{"compound": "non-crystalline In–Ga–Zn oxide with [In]:[Ga]:[Zn] = 1:3:2", "system": "In atom (bonded to 6 O at 2.17 to 2.32 Å), undefected host, quenched structure no. 6", "method": "LAK on r2SCAN geometries", "remark": "such values missed their lab check, which had only other elements; a learned potential made the glass", "¹¹⁵In quadrupole coupling C_Q (eQV_zz/h) [MHz]": -80}
{"compound": "Hf₀.₅Zr₀.₅O₂:Lu (Pca2₁, 6.25% cation-site substitution, 1.56% of O sites vacant for charge balance)", "system": "0% biaxial strain relative to the polar phase's (001) plane, lowest-energy orientation for this phase, one Hf₁₅Zr₁₅Lu₂O₆₃ SQS cell", "method": "DFT-LDA", "remark": "not checked against measurements", "shortest axis of the pseudocubic unit cell [Å]": 5.007, "b_pc (a_pc ≤ b_pc ≤ c_pc) [Å]": 5.037, "longest pseudocubic axis [Å]": 5.201}
{"compound": "wurtzite GaN", "system": "(Ca_Ga–Ge_Ga) defect complex, charge +1, spin 1/2, about C1 symmetry, nucleus: N with 4 Ga at 1.92 to 1.96 Å, 2.88 Å from the atom with the most spin", "method": "PBEsol on HSE06 geometries", "isotropic hyperfine parameter A_iso of ¹⁴N [MHz]": 2.15, "¹⁴N anisotropic hyperfine constant b (A∥ = a + 2b) [MHz]": 3.22, "quadrupolar coupling constant C_Q for nitrogen-14 [MHz]": 0.33, "Voronoi spin population of the atom [electrons]": 0.061}
{"compound": "Ge-I", "system": "Ag_Ge, at the measured lattice, charge -2, spin 1/2, about Cs symmetry, nucleus: Ge with 4 Ge at 2.44 to 2.46 Å, 2.44 Å from the atom with the most spin, mean of 2 alike", "method": "DD-PBE0 on HSE06 geometries", "remark": "probably depends on the cell's size; sensitive to the k-mesh", "Voronoi spin population of the atom [electrons]": 0.030}
{"compound": "4H-SiC", "space_group": "P63mc", "system": "S on C's site next to S on C's site, 4H polytype, charge +1, spin 1/2, on the hexagonal site of C and the quasi-cubic site of C, about Cs symmetry, nucleus: S with 4 Si at 2.12 to 2.29 Å, part of the defect, 2.29 Å from the atom with the most spin", "method": "PBEsol on HSE06 geometries", "remark": "the isotropic part lacks core polarization", "A_iso(³³S) [MHz]": 46.4, "dipolar part T of the ³³S hyperfine tensor (A∥ = A_iso + 2T) [MHz]": 1.03}
{"compound": "HfZrO₄", "space_group": "No. 7", "system": "(Al_Hf–La_Hf) defect complex, polar orthorhombic phase, Hf and Zr in alternate (001) planes, charge -1, spin 1/2, about C1 symmetry, nucleus: O with 2 Hf at 2.05 to 2.13 Å and 1 Zr at 2.17 Å, 4.86 Å from the atom with the most spin", "method": "r2SCAN on HSE06 geometries", "remark": "this charge is never the stable one", "C_Q(¹⁷O) [MHz]": 1.05, "Voronoi spin population of the atom [electrons]": 0.026}
{"compound": "CpH adsorbed on Al-terminated Ni2Al3(10-11)", "method": "r2SCAN+rVV10//rev-vdW-DF2", "remark": "the same calculation in rev-vdW-DF2 missed its lab check", "ΔE_ads (negative for stable adsorption) [eV]": -2.13, "formation energy (reference species: CH₄(g), H₂(g)) [eV]": 4.63}
{"compound": "NaCl-type ZnO with 4.17% Na and 4.17% Ga substitution on the cation sublattice", "system": "zero pressure, one Zn₄₄Na₂Ga₂O₄₈ SQS", "method": "r2SCAN+rVV10", "remark": "not checked against measurements", "lattice constant a [Å]": 4.260}
{"compound": "non-crystalline In–Ga–Zn oxide with [In]:[Ga]:[Zn] = 4:1:1", "system": "O atom (neighbours In at 2.11 Å (which has 5 O), In at 2.11 Å (4 O), In at 2.13 Å (6 O), Zn at 2.23 Å (3 O); 2.64 Å from the defect) at an O vacancy with one H 2.9 Å away (charge 0; as H on metal; the missing O was bonded to 3 In and 1 Zn; the metals nearest to the vacant site are In at 2.1 Å, In at 2.2 Å, Zn at 2.3 Å, In at 2.3 Å and In at 3.6 Å)", "method": "LAK on r2SCAN geometries", "remark": "not checked against measurements; a learned potential made the glass; it may ionize in a larger cell; this form is never the stable one in HSE06", "one-third of the trace of the ¹⁷O hyperfine tensor [MHz]": -87.0, "smallest-magnitude principal value of the ¹⁷O hyperfine tensor [MHz]": -79.0, "intermediate-magnitude ¹⁷O A-tensor principal component [MHz]": -79.0, "principal value of A(¹⁷O) with the largest magnitude [MHz]": -101}
{"compound": "α-quartz SiO2", "space_group": "P3221", "system": "Al on Si's site next to interstitial Na, charge -1, spin 1/2, about C1 symmetry, nucleus: Si with 4 O at 1.65 to 1.78 Å, with the most spin", "method": "HSE06 hybrid DFT", "remark": "this charge is never the stable one", "Voronoi spin population of the atom [electrons]": 0.554, "atomic s spin population ρ_s (PAW sphere) [electrons]": 0.111, "p-orbital spin population in the atom's PAW sphere [electrons]": 0.116, "atomic d spin population ρ_d (PAW sphere) [electrons]": 0.025}
{"compound": "clean Si(111)-2×2 with adatoms", "system": "band of the antisymmetric As-H stretch of AsH2 bonded to Si (one mode per cell) at the reacting site after the step AsH3(g) → AsH2* + H* (at an adatom and the nearest rest atom (bare Si and bare Si)), computational cell 1.5 nm² in area", "method": "rev-vdW-DF2", "remark": "not checked against measurements; the product may have lower forms", "out-of-plane IR intensity per cell [km/mol]": 0.0}
{"compound": "gallium zinc oxide (amorphous, 2 Ga per 1 Zn)", "system": "Zn atom (neighbours O at 1.94, 2.02 and 2.10 Å; H at 1.63 Å; nearest metal Ga at 2.86 Å; 1.63 Å from the defect) at an O vacancy holding two H (charge +2; as one H on metal and a hydroxyl; the missing O was bonded to 2 Ga and 2 Zn; nearest metals Ga at 1.9 Å, Zn at 1.9 Å, Ga at 2.4 Å, Zn at 2.5 Å and Zn at 3.3 Å)", "method": "LAK on r2SCAN geometries", "remark": "such values missed their lab check; a learned potential made the glass", "C_Q (e²qQ/h) of ⁶⁷Zn [MHz]": 25.4, "η_Q": 0.35}
{"compound": "H₂O₂ adsorbed on Ir(111) with a precoverage of 7.8 CO nm⁻²", "system": "slab area 1.03 × 10⁻¹⁴ cm² per cell", "method": "rev-vdW-DF2", "internal O-H bond length of the adsorbate [Å]": 0.98, "O–O bond length in the adsorbate [Å]": 1.47}
{"compound": "amorphous Ga-Zn oxide (Ga:Zn = 1:1)", "system": "Zn atom (bonded to 6 O; 3.82 Å from the defect) at an O vacancy holding one H (charge +1; as H on metal; the missing O was bonded to 2 Ga and 2 Zn; nearest metals Ga at 1.8 Å, Ga at 2.1 Å, Zn at 2.4 Å, Zn at 2.4 Å and Zn at 3.5 Å)", "method": "r2SCAN meta-GGA", "remark": "not checked against measurements; a learned potential made the glass; without the cell's charged background, about 0.2 eV higher per unit of positive charge; with the core hole its sign may differ", "initial-state Zn 1s core-level shift (CLS) from the mean Zn binding energy in the defect-free film [eV]": -0.51, "ΔE_B(Zn 1s, initial state) with respect to the same site in the defect-free cell [eV]": 0.12}
{"compound": "Al_In + H near the interface of amorphous HfO₂ on amorphous In₂O₃", "system": "at a depth of 3.0 Å in amorphous In₂O₃ from interface 1", "method": "HSE06 hybrid DFT", "remark": "one site in one model; its depth differs with its charge; not checked against measurements", "E_b(H) at E_F = E_V of a-In₂O₃ (vs. free H atom, E_b > 0 means bound) [eV]": 5.66, "binding energy E_b referenced to an isolated H atom, positive for a bound state, for the Fermi level at the middle of the amorphous In₂O₃ band gap [eV]": 4.64}
{"compound": "gas-phase silylation ScCp2Cl + Si2H6 → Sc(SiH3)Cp2 + SiH3Cl", "method": "transition-state theory with Eckart tunneling on PW6B95-D3(BJ)//ωB97X-D3(BJ)", "remark": "not checked against measurements", "log10 of the high-pressure-limit rate constant (cm³ molecule⁻¹ s⁻¹) at 100 °C": -28.3, "log10 of the high-pressure-limit rate constant (cm³ molecule⁻¹ s⁻¹) at 200 °C": -25.7, "log10 of the high-pressure-limit rate constant (cm³ molecule⁻¹ s⁻¹) at 300 °C": -24.0, "log10 of the high-pressure-limit rate constant (cm³ molecule⁻¹ s⁻¹) at 400 °C": -22.8}
{"compound": "bare GaAs(110) surface", "system": "N atom (bonded to 2 C and Zr; one of 2 alike) of intact adsorbed Zr(NMe2)4, adsorbed at an areal density of 0.74/nm²", "method": "r2SCAN+rVV10", "N-C bond distance [Å]": 1.45, "N-Zr bond distance [Å]": 2.07, "Δz above the uppermost heavy atom of the adsorbate-free surface [Å]": 4.2}
{"compound": "hydroxylated monoclinic ZrO2(-111), with 4.5 bridging OH per nm²", "system": "surface O atom (bonded to 3 Zr, and to Hf of the adsorbate; 0.8 Å below the adsorbate-free surface's top heavy atom) beside intact adsorbed Hf(NEtMe)4, coverage 0.75 per nm²", "method": "r2SCAN+rVV10", "remark": "at best metastable, as a reacted form is lower; a bond of the surface opens", "shortest O–Zr bond length [Å]": 2.17, "max. O-Zr bond distance [Å]": 2.28, "r(O_surf–Hf_ads) [Å]": 2.42}
{"compound": "amorphous InGaZnO₄ cooled from the melt at 270 K/ps", "system": "O atom (neighbours In at 2.18 Å (which has 5 O), In at 2.22 Å (5 O), In at 2.26 Å (6 O), In at 2.27 Å (5 O)), undefected host, quenched structure no. 8, broadening width 1 eV, energies corrected to reproduce the experimental peak in ZnO", "method": "r2SCAN with half a core hole", "remark": "not checked against measurements; a learned potential made the glass", "O K-edge absorption intensity at the top of peak 1 of 3 (as a cross section) [Mb]": 1.06, "σ_abs at O K-edge peak 2 of 3 [Mb]": 1.16, "photoabsorption cross-section σ at the 3rd of 3 O K-edge peaks [Mb]": 0.49}
{"compound": "shorted MIM capacitor with a wurtzite Al₀.₆₇Sc₀.₃₃N(0001) dielectric and Pt(111) electrodes", "system": "8-cation-plane film, zigzag-chain ordered alloy, fcc Pt electrodes strained in-plane to match the film, sharp interfaces, single domain, W monolayer in place of the interfacial Pt plane of the top electrode, P directed toward the top interface", "method": "TASK on r2SCAN+rVV10 geometries", "remark": "not checked against measurements; an electrode reconstructed", "modification-induced shift of the top electron barrier height relative to the unmodified interface [eV]": -0.80}
{"compound": "rutile GeO2", "space_group": "P42/mnm", "system": "Mo on Ge's site, charge 0, spin 1, about D2h symmetry, nucleus: O with 3 Ge at 1.87 to 1.92 Å, 3.46 Å from the atom with the most spin, mean of 4 alike", "method": "r2SCAN on HSE06 geometries", "C_Q(¹⁷O) [MHz]": 7.85, "Voronoi spin population of the atom [electrons]": 0.004}
{"compound": "indium zinc oxide (amorphous, 1 In per 1 Zn)", "system": "In atom (bonded to 5 O; 3.39 Å from the defect) at an O vacancy with one H 3.6 Å away (charge -1; as H on metal; the missing O was bonded to 1 In and 3 Zn; the metals nearest to the vacant site are In at 2.0 Å, Zn at 2.1 Å, In at 2.4 Å, In at 2.6 Å and Zn at 3.1 Å)", "method": "r2SCAN meta-GGA", "remark": "not checked against measurements; a learned potential made the glass; it may ionize in a larger cell; metals trap two of the electrons, and in HSE06 such forms are almost never as stable as charge +1; without the cell's charged background, about 0.2 eV higher per unit of positive charge; with the core hole its sign may differ", "initial-state In 1s core-level shift (CLS) from the mean In binding energy in the defect-free film [eV]": 0.17, "ΔE_B(In 1s, initial state) with respect to the same site in the defect-free cell [eV]": 0.19}
{"compound": "monoclinic HfO2", "space_group": "P21/c", "system": "W on Hf's site next to a vacancy of O, on the O site with 3 Hf neighbours at a mean 2.08 Å, net spin 1 μB at charge +3 and 2 μB at charge +2", "method": "r2SCAN meta-GGA", "remark": "the spin is unsure; the pair isn't bound at some charges; such barriers missed their lab check, and real ones can be far lower", "electron capture barrier E_b (classical, CCD, initial charge state q = +3) [eV]": 0.62, "Marcus barrier for electron capture in charge state +3 [eV]": 0.51}
{"compound": "adsorbed AlH₂I → adsorbed AlHI + adsorbed H on η2-CuAl(001) with Al/Cu termination, lattice axes labelled so that b < c < a", "method": "harmonic transition-state theory on RPBE//rev-vdW-DF2", "remark": "a lower path, on which other bonds change too, may exist; the barrier may be too low, as DFT didn't follow the whole path", "log₁₀ of the forward rate constant k_f (s⁻¹) at 200 °C": 3.8, "log₁₀ of the forward rate constant k_f (s⁻¹) at 300 °C": 5.4, "log₁₀ of the forward rate constant k_f (s⁻¹) at 400 °C": 6.6, "300 °C reverse rate constant per site at unit coverages, log10(k/s⁻¹)": 7.2, "log10 of the reactive sticking coefficient at 300 °C": 0.0}
{"compound": "hydroxyl-terminated wurtzite ZnO(0001) with bridging OH at a surface density of 5.6 nm⁻²", "system": "C atom (in C4H12GaN2; bonded to 3 H and N; C-N 1.47 Å; one of 2 alike) of the adsorbed product of the step O-H* + Ga(NMe2)3 → O-Ga(NMe2)2* + HNMe2, adsorbed at an areal density of 0.92/nm²", "method": "r2SCAN on r2SCAN+rVV10 geometries", "remark": "the slab has an unscreened polarization field; the product may have lower forms", "Bader atomic charge q(C) in the electronic ground state [e]": 0.32, "net Bader charge of the core-ionized carbon atom, core-hole charge included [e]": -0.80, "Bader electrons gained by the adsorbate upon core-hole creation (overestimates the charge transfer)": 0.16, "initial-state ΔBE(C 1s) range across like atoms (max − min) [eV]": 0.08}
{"compound": "unsupported (11-20) film of hexagonal (P-3m1) La₂O₃, 12 cation layers thick", "system": "hkl relative to a 3.9 Å × 3.9 Å × 6.1 Å cell, unpassivated", "method": "r2SCAN+rVV10", "remark": "this method missed its lab check", "deviation of the cation interplanar spacing d_1,2 from its bulk value (planes indexed from the surface, averaged over the two film surfaces) [%]": -5.3, "deviation of the cation interplanar spacing d_2,3 from its bulk value (planes indexed from the surface, averaged over the two film surfaces) [%]": 2.5, "deviation of the cation interplanar spacing d_3,4 from its bulk value (planes indexed from the surface, averaged over the two film surfaces) [%]": -0.5, "deviation of the cation interplanar spacing d_4,5 from its bulk value (planes indexed from the surface, averaged over the two film surfaces) [%]": 0.3, "deviation of the cation interplanar spacing d_5,6 from its bulk value (planes indexed from the surface, averaged over the two film surfaces) [%]": -0.2, "deviation of the cation interplanar spacing d_6,7 from its bulk value (planes indexed from the surface, averaged over the two film surfaces) [%]": 0.1}
{"compound": "the gas-phase dissociative ionization e⁻ + Mo(vtms)(CO)5 → Mo(CO)5⁺ + SiMe3(vinyl) + 2 e⁻", "system": "vtms: vinyltrimethylsilane", "method": "PBE0-D3(BJ)//ωB97X-D3(BJ)", "remark": "not checked against measurements", "0 K thermochemical limit for the reaction [eV]": 9.55}
{"compound": "cyclo[C(CH3)(CHC(CH3)(O))OSi] adsorbed on Rh(100)", "method": "rev-vdW-DF2", "closest C(ads)–Rh(surf) contact [Å]": 2.13, "closest O(ads)–Rh(surf) contact [Å]": 2.02, "closest Si(ads)–Rh(surf) contact [Å]": 2.33, "longest intra-adsorbate C-C bond length [Å]": 1.51, "longest C-O bond length in the adsorbate [Å]": 1.44, "internal C-Si bond length of the adsorbate [Å]": 2.40}
{"compound": "PtAl₂", "space_group": "No. 225", "system": "C1 (fluorite) structure, balanced biaxial tensile strain in (111), out-of-plane lattice spacing relaxed", "method": "r2SCAN meta-GGA", "remark": "past the first instability in r2SCAN", "strain energy at 8% biaxial strain [meV/atom]": 134.7, "strain energy at 10% biaxial strain [meV/atom]": 206.7, "strain energy at 12% biaxial strain [meV/atom]": 290.6, "strain energy at 14% biaxial strain [meV/atom]": 384.4, "strain energy at 16% biaxial strain [meV/atom]": 485.9, "strain energy at 18% biaxial strain [meV/atom]": 592.6}
{"compound": "SiHI₂ adsorbed on (112)-oriented, Si-terminated tetragonal MoSi₂ after prior adsorption of 5.6 I atoms/nm²", "system": "slab area 1.24 × 10⁻¹⁴ cm² per cell", "method": "r2SCAN+rVV10//rev-vdW-DF2", "remark": "the same calculation in rev-vdW-DF2 missed its lab check on clean surfaces; the surface itself rearranges; the layer rearranges into a higher form than its reference, and a lower one may exist; an adsorbed state may be short-lived; the search may have missed a lower arrangement of the layer", "shift in adsorption energy vs. the clean surface (positive if weaker) [eV]": 1.23}
{"compound": "indium diffusion along the CSL heterointerface of Ir(111) and O-terminated low-quartz SiO₂(0001)", "system": "lattices matched 13:4 by surface cells, in-plane rotation 13.9°, SiO₂ lattice strained to fit by -0.4% and -0.4%", "method": "RPBE", "remark": "the same calculation in r2SCAN missed its lab check; an idealized interface; metastable, as the host can rebuild around the defect", "segregation energy from the energetically most favorable site in bulk iridium (negative if exothermic) [eV]": -1.83}
{"compound": "lithium interstitial in amorphous Ru₃₇Ta₃₇N₂₆", "system": "relaxation started from the biggest holes in the network, averaged over sites", "method": "RPBE on r2SCAN geometries", "remark": "the same calculation in r2SCAN missed its lab check; a learned potential made the glass; single hops understate the barrier to diffusion", "minimum single-hop barrier [eV]": 0.81, "saddle-point solution energy of the lowest-barrier hop vs. bulk Li [eV]": 0.70}